Simulation summary

## orthorhombic Fe2O3 (Pmma), couplings: orders-hse06, transition: Néel, kelvin: 300
UppASD on a fit to orders in HSE06 results
frequency of the highest magnons at 300 K: 36.2 THz
width of the highest magnons' line at 300 K: 2.0 THz
Néel temperature that the spin dynamics takes: 1118 K

## SrYCuFeO5 (P4mm), couplings: orders-hse06, transition: Néel, kelvin: 300
UppASD on a fit to orders in HSE06 results
frequency of the highest magnons at 300 K: 76.0 THz
width of the highest magnons' line at 300 K: 4.1 THz
Néel temperature that the spin dynamics takes: 688 K